Compound; Case; Functional; Remark; Result
Al-decorated Σ13(431)/[-111] STGB in bcc-Mo; substituting for Mo, 3.95 solute atoms per nm²; LAK + Landauer transport; "the same calculation in r2SCAN missed its lab check on pure metals' clean boundaries; may not be converged"; "specific resistance added to the clean boundary's 0.289 fΩ m²; specific resistance 1.15 fΩ m²; mean electron reflection probability 56.7 %; Landauer conductance per area 0.4922 ×10¹⁵ S/m²"
S at the fcc Cu Σ13(320)[001] STGB; substituting for Cu, 1.45 solute atoms per nm²; LAK + Landauer transport; "the same calculation in r2SCAN missed its lab check on pure metals' clean boundaries; may not be converged"; "specific resistance added to the clean boundary's 0.219 fΩ m²; specific resistance 0.339 fΩ m²; mean electron reflection probability 28.3 %; Landauer conductance per area 0.8331 ×10¹⁵ S/m²"
F at the asymmetric 70° grain boundary (10 -6 -4 1)/(8 -6 -2 -9) in hcp Ru; lowest arrangement found, 3.97 solute atoms per nm²; PBEsol + Landauer transport; "the same calculation in r2SCAN missed its lab check on pure metals' clean boundaries; the solute changed the boundary's structure; a lower structure may exist"; "specific resistance added to the clean boundary's 0.154 fΩ m²; specific resistance 0.916 fΩ m²; mean electron reflection probability (incident from the (10 -6 -4 1) grain) 56.4 %; mean electron reflection probability (incident from the (8 -6 -2 -9) grain) 61.6 %; Landauer conductance per area 0.6439 ×10¹⁵ S/m²"